Simulation summary

## B2 CsI (110), 15.9 Å film
RPBE+D3(BJ) results
theoretical E_g: 3.66 eV
lab value: bulk CsI (CsCl type, Pm-3m): band gap 6.1 eV (mostly low-temperature values)

## CsCl-type MnRh
GGA-PBEsol results
magnetization M: 2.02 Bohr magnetons per atom